crystal	symmetry	method	result
rhombohedral SrIrAl₂	No. 166	DFT (r2SCAN)	Ir 5d orbital occupancy per atom 8.3; occupied Ir 5d band centre relative to EF -2.76 eV; Al 3p orbital occupancy per atom 2.4; occupied Al 3p band centre relative to EF -3.02 eV
rhombohedral KGdO₂	No. 166	DFT (r2SCAN)	O 2p orbital occupancy per atom 5.0; O 2p-band center vs. VBM (occupied states) -1.26 eV